Computed values

Crystal; Symmetry; System; Functional; Remark; Result; measured
cubic Cs2NaFeBr6 (cesium sodium iron bromide); Fm-3m, #225; -; r²SCAN; not the ground state; magnetization M 0.50 μB per atom; -
TiAgGa; P63/mmc; -; MN15-L; -; DOS within ~0.2 eV of EF 0.863 states/eV per atom; -
orthorhombic copper zinc tin sulfide; Pmn2_1, #31; at a pressure of 8 GPa; HSE06; -; "a 7.418 Å; b-axis lattice constant 6.443 Å; unit-cell parameter c 6.165 Å; D_calc 4.953 g cm⁻³; mean nearest-neighbour (NN) spacing 2.261 Å; distance from zinc to the closest atom in its first coordination shell 2.277 Å"; Cu2ZnSnS4 (tetragonal, I-4) at ambient pressure: density = 4.49 g/cm³ (directly measured density)
triclinic CdAuF5 (cadmium gold fluoride); P-1, #2; -0.75% equibiaxial strain in (001); HSE06; -; conduction-band effective mass 1.82 m0; -